Simulation summary

Formula	Symmetry	Case	Method	Remark	Electron affinity [eV]
ordered PtS1.5Se0.5	-	sheet	MS-PBEl	doubtful	4.50
WMo2SnS8 (tungsten molybdenum tin sulfide)	Pm	sheet, 2-layer slab	mBEEF	-	6.10
Sr2SnI6	C2/m	sheet, 2 layers	HLE17	-	4.54
Ga3BN2P2(11-20) slab	P3m1	8.3 Å slab	r2SCAN	-	4.15
In2Al3P2As3(100) slab	C2	13.6 Å slab	PBEsol	-	3.73
KRhSe2	P-3m1	(11-20) surface, 9.6 Å film	HSE06	-	3.11
SrCdAsI	R-3m	sheet, layer count 1	r2SCAN+D3(BJ)	-	4.65
ordered RbCl0.8I0.2(100) slab	C2/m	20.5 Å slab	HSE12s	-	0.93